crystal  space group  method  remark  result  measured
Ir3PdGeSi3  Pm, No. 6  PET-OMat-S (machine-learned potential)  -  average volume per atom 15.1 A^3/atom  -
CuAlTe2  I-42d, No. 122  revPBE+D3(BJ)  -  theoretical VBM–CBM gap 1.41 eV  band gap = 2.06 eV
CdFeOS  R3m, No. 160  PET-OMat-S (machine-learned potential)  doubtful: it relaxed to a cell whose proportions differ from the given one's by over 8%; without LO-TO splitting  highest Γ-point phonon frequency 334 cm^-1  -
MgY2GeO6  P4/mmm, No. 123  PBE0@PBE  -  theoretical VBM–CBM gap 5.31 eV  -